Simulation summary

| formula | method | remark | result |
|---|---|---|---|
| In adsorbed on free-standing single-layer 2H-MoSe2 | HSE06 | the defect holds the carrier little better than the perfect sheet does; such values missed their lab check | (0/1-) thermodynamic transition level above the valence band edge 2.24 eV; (0/1-) thermodynamic transition level below the conduction band edge -0.26 eV; ε(0/-1) − E_vac -3.49 eV |
| MoNF4* → MoF4* + N* on the Mo/N-terminated β-Mo2N(001) surface | harmonic transition-state theory on RPBE//rev-vdW-DF2 | - | log10 of the forward rate coefficient in s⁻¹ at 200 °C -5.3; log10 of the forward rate coefficient in s⁻¹ at 300 °C -1.9; log10 of the forward rate coefficient in s⁻¹ at 400 °C 0.4; common logarithm of the rate constant of the back reaction in s⁻¹ per site, at 300 °C and unit coverages -2.4 |